Simulation summary

Crystal & Symmetry & Theory & Density of states at the Fermi level [per eV per atom] \\
\hline
monoclinic Zn-In-Ga compound Zn11InGa & C2/m & r2SCAN & 0.27 \\
orthorhombic Zr6AgC4 (zirconium silver carbide) & Cmcm & r2SCAN & 0.38 \\
rhombohedral MgPt3O8 (magnesium platinum oxide) & R-3m & r2SCAN+rVV10 & 0.11 \\
hexagonal La3S5 (lanthanum sulfide) & P63/mcm & r2SCAN & 0.062 \\
tetragonal Zr-Fe-Al compound ZrFeAl5 & P4/mmm & r2SCAN & 0.41 \\
rhombohedral AsCdSbSn & R3m & r2SCAN+rVV10 & 0.018 \\
rhombohedral Mg-Zn compound Mg2Zn17 & R-3m & r2SCAN & 0.26 \\
PaHBr2 & P63/mmc & r2SCAN+rVV10 & 0.046 \\
tetragonal Mo-Co-Ga compound MoCoGa & I4mm & r2SCAN & 0.45 \\
YScZn2 & Fm-3m & r2SCAN & 0.85 \\
tetragonal Pt5GaP (platinum gallium phosphide) & P4/mmm & r2SCAN & 0.14 \\
orthorhombic Cr-Ni-Pd compound CrNi2Pd6 & Fmmm & r2SCAN & 0.92 \\
tetragonal Sc-Ti-Ir compound ScTiIr2 & P4/mmm & r2SCAN & 0.49 \\
tetragonal Y-Ir-Au compound Y5IrAu4 & P4/mmm & r2SCAN & 0.58 \\
monoclinic CuSc6Se5 (copper scandium selenide) & C2/m & r2SCAN & 0.28 \\
monoclinic Ni-Au compound NiAu6 & C2/m & r2SCAN & 0.45 \\
monoclinic Hf2Te3 (hafnium telluride) & C2/m & r2SCAN+rVV10 & 0.39 \\
orthorhombic MoSi2 (molybdenum silicide) & Pnma & r2SCAN & 0.075 \\
MnPdCu2 & P4/mmm & r2SCAN & 0.22 \\
rhombohedral ScNbAs2 (scandium niobium arsenide) & R3m & r2SCAN & 0.036 \\
monoclinic ZrNbTe4 (zirconium niobium telluride) & C2/m & r2SCAN+rVV10 & 0.54 \\
cubic Zr-Ni-Au compound ZrNi4Au & F-43m & r2SCAN & 0.46 \\
orthorhombic YZnTe2 (yttrium zinc telluride) & Amm2 & r2SCAN+rVV10 & 0.20 \\
hexagonal La-Mg-Ir-Au compound La3Mg3Ir2Au & P-62m & r2SCAN & 0.68 \\